First-principles data

## hydrogenated amorphous carbon (a-C:H) with 36% H (modelled as C96H54), reaction C=C + H2O → C(OH)-CH of one molecule with one C=C bond, at one 1.37 Å bond picked for a low product, with the attacked C bonded to 1 H and 2 C, and the double bond's other C to 3 C at angles of 108° and 127° to the bond, in the product
r2SCAN+rVV10 results
remark: the glass is a bond-switching model
distance from the attacked C to the double bond's other C: 1.64 Å
distance from the molecule-derived O to the attacked C site: 1.41 angstrom
distance d(O–H) between the molecule's O and the H being transferred: 2.51 angstrom
distance from the double bond's other C to the transferred H: 1.07 Å